First-principles data

Task: estimate the r²SCAN result for an O atom (bonded to 3 In and 1 Ga; 3.78 Å from the defect) at interstitial H (charge -1; as a hydroxyl; nearest metals Ga at 2.4 Å, Ga at 2.5 Å, Zn at 2.5 Å, In at 2.7 Å and In at 2.7 Å) in amorphous indium gallium zinc oxide with an atomic ratio of In:Ga:Zn = 3:2:1 (remark: not checked against measurements; a learned potential made the glass; it may ionize in a larger cell; metals trap two of the electrons, and in HSE06 such forms are almost never as stable as charge +1; without the cell's charged background, about 0.2 eV higher per unit of positive charge; with the core hole its sign may differ).
Answer: initial-state O 1s binding-energy shift (relative to its element's mean in the defect-free film) 0.54 eV and initial-state O 1s binding-energy shift (relative to the same atom without the defect) -0.04 eV

Q: What does r²SCAN give for an O atom (bonded to 3 Ga; 2.77 Å from the defect) at interstitial H (charge +1; as a hydroxyl; nearest metals Ga at 2.2 Å, Ga at 2.4 Å, Ga at 2.5 Å, In at 2.9 Å and Ga at 3.3 Å) in amorphous In-Ga oxide (In:Ga = 1:2) (remark: not checked against measurements; a learned potential made the glass; without the cell's charged background, about 0.2 eV higher per unit of positive charge; with the core hole its sign may differ)?
A: The initial-state O 1s binding-energy shift (relative to its element's mean in the defect-free film) is 0.51 eV and the initial-state O 1s binding-energy shift (relative to the same atom without the defect) is 0.27 eV.

Q: What does r²SCAN give for an O atom (bonded to 3 In; 3.97 Å from the defect) at interstitial H (charge -1; as H on metal; nearest metals Ga at 1.6 Å, In at 2.0 Å, In at 3.1 Å, In at 3.3 Å and In at 3.4 Å) in amorphous indium gallium zinc oxide with an atomic ratio of In:Ga:Zn = 4:1:1 (remark: not checked against measurements; a learned potential made the glass; usually not the lowest form at this charge; includes a lasting rearrangement of the glass; without the cell's charged background, about 0.2 eV higher per unit of positive charge; with the core hole its sign may differ)?
A: The initial-state O 1s binding-energy shift (relative to its element's mean in the defect-free film) is -0.65 eV and the initial-state O 1s binding-energy shift (relative to the same atom without the defect) is -0.08 eV.

Q: What does r²SCAN give for an O atom (bonded to 1 In and 2 Ga; 2.34 Å from the defect) at an O vacancy holding one H (charge -1; as H on metal; the missing O was bonded to 2 In and 2 Ga; nearest metals In at 1.6 Å, In at 2.1 Å, Ga at 2.2 Å, Ga at 2.3 Å and Zn at 3.4 Å) in amorphous indium gallium zinc oxide with an atomic ratio of In:Ga:Zn = 2:3:1 (remark: not checked against measurements; a learned potential made the glass; metals trap two of the electrons, and in HSE06 such forms are almost never as stable as charge +1; without the cell's charged background, about 0.2 eV higher per unit of positive charge; with the core hole its sign may differ)?
A: The initial-state O 1s binding-energy shift (relative to its element's mean in the defect-free film) is -0.48 eV and the initial-state O 1s binding-energy shift (relative to the same atom without the defect) is 0.05 eV.

Task: estimate the r²SCAN result for an O atom (bonded to 1 In and 2 Ga; 2.59 Å from the defect) at interstitial H (charge -1; as a hydroxyl; nearest metals Ga at 2.2 Å, Ga at 2.7 Å, Ga at 2.7 Å, Ga at 2.8 Å and In at 3.0 Å) in amorphous In-Ga-Zn oxide (In:Ga:Zn = 1:4:1) (remark: not checked against measurements; a learned potential made the glass; metals trap two of the electrons, and in HSE06 such forms are almost never as stable as charge +1; includes a lasting rearrangement of the glass; without the cell's charged background, about 0.2 eV higher per unit of positive charge; with the core hole its sign may differ).
Answer: initial-state O 1s binding-energy shift (relative to its element's mean in the defect-free film) -0.34 eV and initial-state O 1s binding-energy shift (relative to the same atom without the defect) -0.18 eV

Task: estimate the r²SCAN result for an O atom (bonded to 1 Ga and 2 Zn; 1.73 Å from the defect) at interstitial H (charge -1; as a hydroxyl; nearest metals Zn at 2.3 Å, Zn at 2.3 Å, Ga at 2.4 Å, Zn at 2.4 Å and Zn at 2.6 Å) in a-Ga-Zn-O (cation ratio Ga:Zn = 1:5) (remark: not checked against measurements; a learned potential made the glass; it may ionize in a larger cell; metals trap two of the electrons, and in HSE06 such forms are almost never as stable as charge +1; without the cell's charged background, about 0.2 eV higher per unit of positive charge; with the core hole its sign may differ).
Answer: initial-state O 1s binding-energy shift (relative to its element's mean in the defect-free film) -0.14 eV and initial-state O 1s binding-energy shift (relative to the same atom without the defect) 0.09 eV

Q: What does r²SCAN give for an O atom (bonded to 1 Ga and 3 Zn; 2.93 Å from the defect) at interstitial H (charge -1; as H on metal; nearest metals Zn at 1.6 Å, Ga at 1.8 Å, Zn at 2.4 Å, Ga at 3.0 Å and Zn at 3.1 Å) in amorphous Ga-Zn oxide (Ga:Zn = 1:1) (remark: not checked against measurements; a learned potential made the glass; usually not the lowest form at this charge; without the cell's charged background, about 0.2 eV higher per unit of positive charge; with the core hole its sign may differ)?
A: The initial-state O 1s binding-energy shift (relative to its element's mean in the defect-free film) is -0.46 eV and the initial-state O 1s binding-energy shift (relative to the same atom without the defect) is -0.09 eV.